Computed values

yttrium zinc germanide (YZnGe) (space group P-62m) by DFT-PBE -> density 6.20 g/cm³, cohesive energy 3.59 eV/atom, states at Fermi level 0.64 per eV per atom
Pr3O3I2Cl (space group C2/m) by DFT-PBE -> density 4.87 g/cm³, energy above competing phases 10 meV/atom
SrB2O4 (space group C2/c) by r2SCAN+rVV10 -> density 3.41 g/cm³, energy above competing phases 29 meV/atom, cohesive energy 6.65 eV/atom
thallium tin sulfide (TlSnS2) (space group P-3m1) by DFT-PBEsol -> density 6.73 g/cm³, states at Fermi level 0.36 per eV per atom
TmAu3 (space group C2/m) by DFT-PBE -> density 16.02 g/cm³, energy above competing phases 24 meV/atom, states at Fermi level 0.34 per eV per atom
Sr2BC2N2(CN) (space group Cm) by r2SCAN+rVV10 -> density 3.11 g/cm³, energy above competing phases 455 meV/atom, cohesive energy 5.74 eV/atom
beta-Ga2O3 by r2SCAN+rVV10 -> density 5.98 g/cm³, energy above competing phases -367 meV/atom, cohesive energy 5.07 eV/atom; vs expt.: density 5.88 g/cm³ (beta), cohesive energy 4.94 eV per atom (heats of formation)
lead chloride (PbCl2) (space group P-62m) by r2SCAN+rVV10 -> density 6.15 g/cm³, energy above competing phases 19 meV/atom, cohesive energy 3.35 eV/atom; vs expt.: PbCl2 (Pnma): cohesive energy 2.7 eV per atom; PbCl2 (cotunnite, Pnma): density 5.8 g/cm³
sodium tantalum oxide (NaTa3O8) (space group I-4) by DFT-r2SCAN -> density 8.79 g/cm³, energy above competing phases 151 meV/atom, cohesive energy 6.85 eV/atom
barium lead iron oxide (BaPbFe2O5) (space group C2) by DFT-r2SCAN -> density 5.97 g/cm³, cohesive energy 5.03 eV/atom
nickel manganese selenide (Ni2MnSe3) (space group P-6m2) by r2SCAN+rVV10 -> density 6.66 g/cm³, energy above competing phases 5 meV/atom, cohesive energy 4.11 eV/atom
Rb4SnO4 (space group P-1) by DFT-PBE -> density 4.09 g/cm³, energy above competing phases -82 meV/atom, cohesive energy 3.54 eV/atom
rubidium bromide (RbBr3) (space group I4/mcm) by r2SCAN+rVV10 -> density 3.78 g/cm³, energy above competing phases 42 meV/atom, cohesive energy 2.34 eV/atom
potassium iron oxide (K2Fe4O7) (space group P-31m) by DFT-r2SCAN -> density 4.29 g/cm³
NaIO4 (space group P2_1/c) by DFT-PBEsol -> density 4.58 g/cm³; vs expt.: NaIO4 (tetragonal, I41/a): density 4.12 g/cm³ (single crystal)
Li-aegirine (LiFeSi2O6) (space group C2/c) by r2SCAN+U -> density 3.41 g/cm³, energy above competing phases -4 meV/atom
NaSrSb (space group P-62m) by DFT-r2SCAN -> density 4.03 g/cm³, energy above competing phases -76 meV/atom, cohesive energy 2.84 eV/atom
sodium zinc selenide (Na2ZnSe2) (space group Ibam) by DFT-PBEsol -> density 3.83 g/cm³
ordered Se4I0.5Br0.5 (space group P1) by rev-vdW-DF2 -> density 4.63 g/cm³
chromium osmium oxide (CrOsO4) (space group P2/c) by DFT-r2SCAN -> density 8.31 g/cm³, cohesive energy 5.49 eV/atom
LaYPd6 intermetallic (space group Fm-3m) by DFT-r2SCAN -> density 10.09 g/cm³, energy above competing phases 0 meV/atom, cohesive energy 4.93 eV/atom, states at Fermi level 0.24 per eV per atom
manganese titanium oxide (Mn3Ti3O8) (space group P2/c) by r2SCAN+U -> density 4.45 g/cm³, energy above competing phases 17 meV/atom
thallium silver indium telluride (Tl2Ag3InTe4) (space group Pmn2_1) by DFT-PBEsol -> density 7.89 g/cm³
WSBr (space group F-43m) by r2SCAN+rVV10 -> density 7.99 g/cm³, energy above competing phases 22 meV/atom, cohesive energy 5.03 eV/atom
La2Mn2Si2C (space group C2/m) by DFT-r2SCAN -> density 5.75 g/cm³, cohesive energy 5.02 eV/atom, states at Fermi level 0.169 per eV per atom
MnPt5P (space group P4/mmm) by DFT-r2SCAN -> density 16.63 g/cm³, energy above competing phases -41 meV/atom, cohesive energy 5.55 eV/atom, states at Fermi level 0.40 per eV per atom
La2Cu2In (space group P4/mbm) by DFT-r2SCAN -> density 7.11 g/cm³, energy above competing phases 2 meV/atom, cohesive energy 3.98 eV/atom, states at Fermi level 0.69 per eV per atom
scandium nickel silicide (Sc2Ni3Si6) (space group Cmmm) by DFT-PBE -> density 4.51 g/cm³, cohesive energy 5.18 eV/atom, states at Fermi level 0.25 per eV per atom
CrNi intermetallic (space group P4/mmm) by DFT-PBE -> density 8.01 g/cm³, energy above competing phases 34 meV/atom, cohesive energy 4.43 eV/atom, states at Fermi level 1.32 per eV per atom
K3VO(CO3)(O2)2 (space group Cm) by DFT-r2SCAN -> density 2.66 g/cm³, energy above competing phases 56 meV/atom, cohesive energy 4.70 eV/atom
copper titanium bromide (CuTiBr4) (space group P2_1) by r2SCAN+U+rVV10 -> density 4.70 g/cm³, energy above competing phases 53 meV/atom
Zr3C2N (space group Immm) by DFT-r2SCAN -> density 6.77 g/cm³, energy above competing phases -7 meV/atom, cohesive energy 7.55 eV/atom, states at Fermi level 0.20 per eV per atom